Computed values

According to HISS+SOC, Br₅Cs₂Li₃ in C2/m, monoclinic has a calculated smallest direct gap of 5.923 eV.
At the HSE03 level, Ca3MgAg2 in P4/mmm shows a density of states within about 0.4 eV of the Fermi energy of 0.649 states/eV per atom.
At the r2SCAN+SOC level, Ti₃W₂Zn in P4/mmm, tetragonal shows a density of states within about 0.2 eV of the Fermi energy of 1.127 states/eV per atom.
According to rev-vdW-DF2, the neutral point defect Cᵢ in filled skutterudite Ge₁₂LaPt₄ (34-atom cell, from the pure elements) (remark: doubtful: it includes the strain energy of another functional's geometry) has a formation energy of 2.94 eV.
According to DFT (LDA), S substituting for N (3-fold site) in a sheet of W2N3 (1 in 21) (remark: doubtful) has a work function φ of 7.25 eV.
According to PBEsol+DMFT, a two-dimensional (2D) nanosheet of Br₂Co in P-3m1, trigonal (4 layers) has a largest screened d-shell local moment in the paramagnetic phase of 2.896 μB and a max. d-shell μ_inst of 2.915 μB.
According to DFT-PBEsol, AgCo₂Cu₄In₃ in Amm2, orthorhombic has a density ρ of 9.183 g/cm3, a mean nearest-neighbor separation of 2.566 Å, a lattice parameter along the a axis of 4.280 Å, a b lattice parameter of 4.281 Å, a c-axis lattice parameter of 16.27 Å and a mean interatomic distance between silver and its 12 nearest neighbouring atoms of 2.942 Å.
According to DFT-HSE06, the (100) surface of CdHg4Se2Te3 in I-4m2 (6.8 Å film) has an electron affinity of 4.30 eV.
At the DFT-r2SCAN level, the neutral point defect V_{Sc} in AgIrSc₂ in Fm-3m, cubic (32-atom cell) shows a mean outward displacement of first-shell atoms from the defect site of 0.002 Å and a max. displacement of host atoms of 0.101 Å.
According to DFT-PBEsol, the neutral point defect V_{Mg} (11-fold site) in Mg₅Sn₂ in C2/c, monoclinic (28-atom cell, Mg-rich) has a formation energy of 0.40 eV.
According to DFT (LDA), the neutral point defect Sn_{Ge} (site 3 of 8) in Ge₄SiSn in P1, triclinic (24-atom cell, from the pure elements) (remark: doubtful: it includes the strain energy of another functional's geometry) has a formation energy of -0.01 eV.
At the DFT-r2SCAN level, MnRu₂Ta₃(110) in P4/mmm, tetragonal (4.3 Å film) shows a density of states within about 0.2 eV of the Fermi energy of 0.688 states/eV per atom.